Calculated properties

Na3 Te6 Ti2 V1 [C2/m, monoclinic] by r2SCAN+rVV10 → absolute local spin moment on Ti including SOC 0.69 μB, absolute local spin moment on V including SOC 2.45 μB, total spin moment (SOC included) 4.03 μB per formula unit
Li1 Na4 Pa3 Te8 [R-3m, rhombohedral] by r2SCAN+rVV10 → absolute local spin moment on Pa including SOC 1.10 μB, total spin moment (SOC included) 3.76 μB per formula unit
Cr1 Mg1 Sn4 [I4/mcm, tetragonal] by r²SCAN → absolute local spin moment on Cr including SOC 3.40 μB
Cs1 O6 Pt1 Te1 [P312, trigonal] by r²SCAN → absolute local spin moment on Pt including SOC 0.29 μB, total spin moment (SOC included) 0.94 μB per formula unit